formula & space group & system & theory & remark & result \\
\hline
La2AgSi3 & Fmmm & neutral Ag-on-Si antisite (site 2 of 2), 24-atom cell & PBEsol & - & density of states within about 0.4 eV of the Fermi level 0.497 states/eV per atom \\
Pd4P & I41/a & - & HSE06 & - & theoretical band gap 0.00 eV \\
ZrGe3S2Se6 & P1 & - & rev-vdW-DF2 & - & mean distance from Ge to its 6 nearest neighbours 2.607 Å \\
InGa4P3As2 & I-4m2 & neutral interstitial P (P_i), 30-atom cell, μi = μi(pure element) & PET-OMat-S (machine-learned potential) & - & formation energy 2.74 eV \\
BaMgCu2(11-20) surface & R-3m & 9.0 Å slab & HSE12s & - & density of states within about 0.2 eV of the Fermi level 0.521 states/eV per atom \\
Sn5Te7 & P-3m1 & substitutional Br on the Te site (BrTe) (site 1 of 4), site fraction 1/21 & rev-vdW-DF2 & doubtful: it includes the strain energy of another functional's geometry & substitution energy -1.11 eV \\
ScTa2Al4 & I4/mmm & substitutional Hf on the Ta site (HfTa), site fraction 1/8 & PET-OMAD-S (machine-learned potential) & - & substitution energy 0.04 eV \\
RbUCuS3 & Cmcm & substitutional Se on the S site (SeS) (5-fold site), site fraction 1/18 & PBEsol & - & density of states within about 0.4 eV of the Fermi level 0.959 states/eV per atom; spin polarisation near the Fermi level 97.10 %; net spin moment of the cell 12 μB; largest spin moment on one atom 1.776 μB \\
TiNb2C(10-10) surface & P63/mmc & 10.6 Å slab & HSE06 & - & density of states within about 0.2 eV of the Fermi level 0.578 states/eV per atom \\
Ca2Zn7Cu5Ge4 & Fmm2 & - & PET-OMat-S (machine-learned potential) & - & transverse speed of sound in a polycrystal 2.202 km/s; elastic Debye temperature 288.5 K \\
ZrAuGa2 & P4/mmm & substitutional Al on the Ga site (AlGa), site fraction 1/16 & HSE06 & - & density of states within about 0.4 eV of the Fermi level 0.318 states/eV per atom \\
Bi2SiO5 & Cmc21 & - & MACE-MPA-0 (machine-learned potential) & - & volume 14.6 Å³/atom \\